amorphous Al2O3 surface with 7.2 OH groups per nm², band of the bend of OH bonded to Al (mixed with the Al-O stretch of OH bonded to Al; the higher in wavenumber of 2 such; 2 modes per cell), simulation cell of 1.1 nm²
functional: r²SCAN+rVV10
remark: one small patch, and a learned potential made the glass
share of the assigned vibration in the band: 48 %